Ni₂Pd₃Co (C2/m, #12), (100) surface plane, 6.4 Å thick layer; DFT (LDA); γ_surf: 1.90 J/m2
AlCoRu (Cmcm, #63), (001) surface plane, 10.6 Å thick layer; DFT-PBEsol; γ_surf: 2.08 J/m2
galena (PbS), (110) surface plane, 4.2 Å thick layer; DFT (LDA); γ_surf: 0.34 J/m2
MgCaO₄ (P2₁/c, #14), (001) surface plane, 10.3 Å thick layer; MACE-MPA-0+D3(BJ) (machine-learned potential); γ_surf: 0.87 J/m2